crystal, system, method, remark, E_min for He ions to deliver the threshold recoil [eV], E_min for Ne ions to deliver the threshold recoil [eV], E_min for Ar ions to deliver the threshold recoil [eV], E_min for Kr ions to deliver the threshold recoil [eV], E_min for Xe ions to deliver the threshold recoil [eV], lowest primary electron energy able to impart the threshold recoil [keV]
"p(2×2)-reconstructed Ge(100) slab (initially adsorbate-free, tilted dimers) with O added at a surface density of 3.1 nm⁻²", "recoil ejection of O from the surface, T = 0 K, cell area A = 1.28 nm², outward recoil ⊥ surface, O bound to 2 substrate Ge atoms, height −0.13 Å relative to the topmost atom", r²SCAN molecular dynamics, "this method missed its lab check on differences between elements' cohesive energies; from the kinematics of one elastic head-on hit from behind, so not a sputtering threshold", 12.1, 7.86, 9.50, 14.4, 20.0, 53.7